When Pb2ZnPtO6 in R3 (R3 site ordering, fraction of unlike pairs = 40%) is calculated with DFT (PBEsol) (remark: doubtful), the energy measured from that of the R3 ordering with an unlike-pair fraction of 68% is -11.10 meV atom⁻¹.